With ωB97M-V/SMD//B3LYP-D4, we obtain for the aqueous cleavage of the Si-O bond of Si(CH2SiH3)(OH)2-OSiH3 (a cluster model of a low-k film or a silane's monolayer) by HF2⁻ (associative alternative to the lowest reaction path identified, at 1 M etchant with 3 more explicit waters) (remark: this method missed its lab check) a Gibbs energy barrier at 25 °C (largest rise from the reactants or any minimum reached first) of 78.6 kJ/mol. With LC-ωPBE-D3(BJ)/SMD//B3LYP-D4, we obtain for the reaction of H3O⁺(aq) with the SiO2 model cluster Si(OH)2F-OSiH3 that hydrolyzes the Si–O bond (1 further explicit water, etchant at 1 mol/L, associative path) (remark: this method missed its lab check; a structure keeps a stray imaginary mode; with so few waters the separated reactants lie too high, so the etchant seems too reactive) a Gibbs energy barrier at 25 °C (largest rise from the reactants or any minimum reached first) of 84.1 kJ/mol and a log10 of the Eyring rate per bond in s⁻¹ (25 °C, 1 mol/L of etchant) of -1.9. Calculations on the aqueous cleavage of the Si-C bond of SiF-CH2 at a corner of the cage Si4(CH2)6, whose other corners bear H (a cluster model of SiC) by acid hydrolysis with H3O⁺ (direct mechanism with no adduct intermediate, 3 additional explicit waters, etchant concentration 1 mol/L) with ωB97M-V/SMD//B3LYP-D4 (remark: this method missed its lab check; probably too high, as the hydronium must stay beside the bond) yield a Gibbs energy barrier at 25 °C (largest rise from the reactants or any minimum reached first) of 179.0 kJ/mol, a log10 of the Eyring rate per bond in s⁻¹ (25 °C, 1 mol/L of etchant) of -18.6 and a log10 of the second-order Eyring rate constant per bond in L mol⁻¹ s⁻¹ (25 °C, dilute limit) of -18.6. With r2SCAN-D4/SMD//B3LYP-D4, we obtain for the cleavage of the Si–Cl bond in the SiH(SiH3)2–Cl cluster model of halogen-etched silicon by HF2⁻ in aqueous solution (3 added explicit waters, c(etchant) = 1 mol/L, along the associative path) (remark: this method missed its lab check; rough, as its top isn't a saddle) a Gibbs energy barrier at 25 °C (largest rise from the reactants or any minimum reached first) of 35.8 kJ/mol and a log10 of the Eyring rate per bond in s⁻¹ (25 °C, 1 mol/L of etchant) of 6.5. With DLPNO-CCSD(T)/CBS//B3LYP-D4 plus ωB97M-V/SMD solvation, we obtain for neutral Si–Ge bond hydrolysis in SiH2F–GeH3 (SiGe cluster model) in water (associative pathway in pure water, 3 extra explicit H2O) (remark: this method missed its lab check; ωB97M-V's barriers for Ge and SiGe are far above those from measured etch rates) a Gibbs energy barrier at 25 °C (largest rise from the reactants or any minimum reached first) of 83.9 kJ/mol and a log10 of the Eyring rate per bond in s⁻¹ (25 °C, in pure water) of -1.9. Calculations on aqueous Zr-O scission with H3PO4 as the etching species (ZrF3-OZr(OH)3 cluster for ZrO2) (1 M etchant, 3 extra explicit solvent waters, competing path to the lowest found, bond from metal to incoming group forms first) with LC-ωPBE-D3(BJ)/SMD//B3LYP-D4 (remark: this method missed its lab check; the metal has fewer neighbors than in many solids, so may react far more easily than its film; the metal may hold too few waters; ωB97M-V's barriers on metals are below measured ones; forms with a further bridge, which can be much lower, were left out) yield a Gibbs energy barrier at 25 °C (largest rise from the reactants or any minimum reached first) of 62.3 kJ/mol. Calculations on the oxidation of Si(OH)3–GeH3 (SiGe model cluster) at the Si–Ge bond by CH3COOOH(aq) (etchant conc. 1 M, 3 added explicit waters, alternate to the lowest path located, single-step oxidation mechanism) with PBE0-D3(BJ)/SMD//B3LYP-D4 (remark: this method missed its lab check; ωB97M-V's barriers for Ge and SiGe are far above those from measured etch rates) yield a Gibbs energy barrier at 25 °C (largest rise from the reactants or any minimum reached first) of 83.1 kJ/mol. With LC-ωPBE-D3(BJ)/SMD//B3LYP-D4, we obtain for the aqueous cleavage of the B-O bond of B(OH)2-OSi(OH)3 (a cluster model of borosilicate glass) by water (helped by H2SO4) (3 further explicit waters, etchant at 1 mol/L, its parts already together, associative path) (remark: this method missed its lab check) a Gibbs energy barrier at 25 °C (largest rise from the reactants or any minimum reached first) of 54.1 kJ/mol and a log10 of the Eyring rate per bond in s⁻¹ (25 °C, 1 mol/L of preassociated etchant) of 3.3. Calculations on the oxidation of GeH(SiH3)2–SiH3 (SiGe model cluster) at the Ge–Si bond by CH3COOOH(aq) (one-step oxidation, [etchant] = 1 M, 3 extra explicit H2O) with r2SCAN-D4/SMD//B3LYP-D4 (remark: this method missed its lab check; ωB97M-V's barriers for Ge and SiGe are far above those from measured etch rates) yield a Gibbs energy barrier at 25 °C (largest rise from the reactants or any minimum reached first) of 72.5 kJ/mol and a log10 of the Eyring rate per bond in s⁻¹ (25 °C, 1 mol/L of etchant) of 0.1. With PBE0-D3(BJ)/SMD//B3LYP-D4, we obtain for the aqueous cleavage of the Ga-O bond of Ga(OH)F(H2O)-OGa(OH)2(H2O) (a cluster model of Ga2O3) by H2O2 (keeping its O-O bond) (3 further explicit waters, etchant at 1 mol/L, a path on which the metal first binds the new group) (remark: this method missed its lab check; the metal has fewer neighbors than in many solids, so may react far more easily than its film; the metal may hold too few waters; ωB97M-V's barriers on metals are below measured ones; forms with a further bridge, which can be much lower, were left out) a Gibbs energy barrier at 25 °C (largest rise from the reactants or any minimum reached first) of 45.9 kJ/mol and a log10 of the Eyring rate per bond in s⁻¹ (25 °C, 1 mol/L of etchant) of 4.8. Calculations on the scission of the Si-N bond of Si(NH2)2F-NH2 (a Si3N4 model cluster) by HF2⁻ in aqueous solution (3 added explicit waters, c(etchant) = 1 mol/L, along the associative path) with ωB97M-V/SMD//B3LYP-D4 (remark: this method missed its lab check; ωB97M-V's Si-N barriers are far below those from measured etch rates) yield a Gibbs energy barrier at 25 °C (largest rise from the reactants or any minimum reached first) of 39.1 kJ/mol, a log10 of the Eyring rate per bond in s⁻¹ (25 °C, 1 mol/L of etchant) of 5.9 and a log10 of the second-order Eyring rate constant per bond in L mol⁻¹ s⁻¹ (25 °C, dilute limit) of 5.9. Calculations on Ge–O bond cleavage in GeF3-OSiH3 (a cluster model of SiGe oxide) by HF in aqueous solution (second alternative to the lowest reaction path found, via an associative mechanism, 3 extra explicit waters, c(etchant) = 1 mol/L) with r2SCAN-D4/SMD//B3LYP-D4 (remark: this method missed its lab check; rough, as a constrained structure stands in for a saddle) yield a Gibbs energy barrier at 25 °C (largest rise from the reactants or any minimum reached first) of 42.1 kJ/mol. Calculations on the aqueous oxidation of the Ge-H bond of GeH(GeH3)2-H (a cluster model of germanium) by H2O2 (6 further explicit waters, etchant at 1 mol/L, one-step oxidation) with r2SCAN-D4/SMD//B3LYP-D4 (remark: this method missed its lab check; B3LYP-D4 and ωB97M-V disagree, so the saddle may be misplaced; ωB97M-V's barriers for Ge and SiGe are far above those from measured etch rates) yield a Gibbs energy barrier at 25 °C (largest rise from the reactants or any minimum reached first) of 89.0 kJ/mol and a log10 of the Eyring rate per bond in s⁻¹ (25 °C, 1 mol/L of etchant) of -2.8. With ωB97M-V/SMD//B3LYP-D4, we obtain for the aqueous oxidation of the Si-Si bond of Si(OH)3-SiH3 (a cluster model of silicon) by H2O2 with HF (3 further explicit waters, etchant at 1 mol/L, its parts already together, an alternative to the lowest path found, multistep oxidation) (remark: this method missed its lab check) a Gibbs energy barrier at 25 °C (largest rise from the reactants or any minimum reached first) of 105.3 kJ/mol. Calculations on the aqueous cleavage of the Si-O bond of Si(CH3)3-OSi(OH)3 (a cluster model of a silylated oxide or low-k film) by water (helped by F⁻) (direct mechanism with no adduct intermediate, 3 additional explicit waters, etchant concentration 1 mol/L) with ωB97M-V/SMD//B3LYP-D4 (remark: this method missed its lab check) yield a Gibbs energy barrier at 25 °C (largest rise from the reactants or any minimum reached first) of 112.2 kJ/mol, a log10 of the Eyring rate per bond in s⁻¹ (25 °C, 1 mol/L of etchant) of -6.9 and a log10 of the second-order Eyring rate constant per bond in L mol⁻¹ s⁻¹ (25 °C, dilute limit) of -6.9. With DLPNO-CCSD(T)/CBS//B3LYP-D4 plus ωB97M-V/SMD solvation, we obtain for aqueous Si-O scission with F⁻ as the etching species (Si(OH)2F-OSiH3 cluster for SiO2) (3 added explicit waters, c(etchant) = 1 mol/L, along the associative path) (remark: this method missed its lab check) a Gibbs energy barrier at 25 °C (largest rise from the reactants or any minimum reached first) of 64.5 kJ/mol and a log10 of the Eyring rate per bond in s⁻¹ (25 °C, 1 mol/L of etchant) of 1.5.